Compound; Symmetry; Method; Result
Ca3Mg5Si8O24; P1, No. 1; DFT (r2SCAN); "mean Bader atomic volume of calcium 11.5 Å³; mean Bader atomic volume of magnesium 4.8 Å³; mean Bader atomic volume of silicon 2.8 Å³; mean Bader atomic volume of oxygen 14.8 Å³"
Cs2PbSn2Se4; C2/m, No. 12; r2SCAN+rVV10; average electron effective mass 0.46 m_e
Nb3PdAg; I4mm, No. 107; DFT (r2SCAN); "absorptive part of the interband relative permittivity at 3 eV 21; absorptive part of the interband relative permittivity at 5 eV 11"
BaFe2Nb2(PO4)6; R3; r2SCAN+U; "effective density of states in the valence band at room temperature 6.6e+20 cm^-3; spacing between the uppermost valence band and the next one of like spin 0.01 eV; splitting between the highest spin-up and highest spin-down valence states 0.09 eV"
Li2NpO4; Pnma, No. 62; r2SCAN shifted to the HSE06 gap; "na(589 nm) 2.08; nb(589 nm) 2.09; n (E ∥ c, λ = 589 nm) 2.09"
Pm6ReO12; R-3, No. 148; DFT (r2SCAN); Re local moment (4f moments not included) 0.46 μ_B
Chevrel phase InMo6Se8; R-3; DFT (r2SCAN); "G-modulus 16.0 GPa; Young's modulus E 42.0 GPa; Poisson's ratio 0.31; density ρ 6.74 g/cc; B 37.5 GPa; universal anisotropy factor AU 3.1"
Hf5Sb3; Pnma, No. 62; DFT (r2SCAN); D(EF) 0.63 per eV per atom
La2Au3ZnIn4; P-4m2, No. 115; DFT (r2SCAN); "first-neighbor distance r(Au–In) 2.66 Å; first-neighbor distance r(Zn–In) 2.72 Å; first-neighbor distance r(La–In) 3.48 Å"
Y3HfAl8; R3m, No. 160; DFT (r2SCAN); "yttrium 4d density of states at the Fermi energy per eV per yttrium atom 0.64; hafnium 5d density of states at the Fermi energy per eV per hafnium atom 0.80; aluminum 3p density of states at the Fermi energy per eV per aluminum atom 0.15"
RhP2; Pnnm, No. 58; DFT (r2SCAN); "reflectance at 450 nm 42 %; reflectance at 550 nm 43 %; reflectance at 633 nm 43 %; reflectance at 650 nm 43 %"
Cu2NiAsO6; C2/c, No. 15; r2SCAN+U; "E_above_hull 109 meV per atom; density ρ 5.97 g/cc"